Q: What does G0W0@r2SCAN, with spin-orbit coupling where it matters, averaged at 300 K, over all directions give for ZrSnO₃ (R3̄, No. 148) (start: r²SCAN, carriers: holes)?
A: The average effective mass of holes in one-shot GW is 0.56 mₑ.

Task: estimate the r2SCAN result for ZrMoP (P-62m).
Answer: shear modulus 121 GPa and elastic modulus 304 GPa

Task: estimate the r2SCAN+rVV10 result for Rb₂CuSb (Cmcm, No. 63).
Answer: V/N 35.2 Å³ per atom

Task: estimate the r2SCAN+rVV10 result for Ba₃As₄ (Fdd2, No. 43).
Answer: V/N 32.7 Å³ per atom

Q: What does r2SCAN give for CuAu-I ordered InGaAs2 (P-4m2)?
A: The electron effective mass m* is 0.03 mₑ.

Task: estimate the TASK result for InNb₃O₉ (Pmc2₁, No. 26).
Answer: theoretical difference between the minimum direct gap and the fundamental gap with the TASK functional 0.00 eV

Q: What does G0W0@r2SCAN, with spin-orbit coupling where it matters, averaged at 300 K, over all directions give for BeAl₂SiN₄ (I4̄2m, No. 121)?
A: The average effective mass of holes in one-shot GW is 1.21 mₑ.

Q: What does r2SCAN give for SrErCd4 (P6/mmm)?
A: The V/N is 26.9 Å³ per atom.